{"formula": "reaction IrCp(CO)* → Ir(Cp)* + CO* on Ir(100)", "xc": "rev-vdW-DF2", "remark": "an earlier saddle may be higher", "d_TS(Ir-O), breaking bond [angstrom]": 2.40, "magnitude of the imaginary frequency at the transition state in the rigid-slab approximation [cm⁻¹]": 89, "net adsorbate charge at the transition state from Bader analysis [e]": -0.50, "ZPE difference between transition state and initial state [eV]": -0.05}
{"formula": "amorphous SiO2 with 4.1 OH per nm²", "case": "band of the Si-O stretch of OH bonded to Si (mixed with the motion of the slab's own bonds; bend of OH bonded to Si; the higher in wavenumber of 2 such; one mode per cell) at the reacting site after the step O-H* + O-Si(nPr)Cl2* → (O)2Si(nPr)Cl* + HCl (earlier: Si(nPr)Cl3 binds at O-H and loses Cl as HCl), 1.5 nm² cell", "xc": "DFT (PBEsol)", "remark": "not checked against measurements; one small patch, and a learned potential made the glass; the product may have lower forms; rough, from few k-points", "IR intensity per cell summed over both in-plane directions [km/mol]": 400}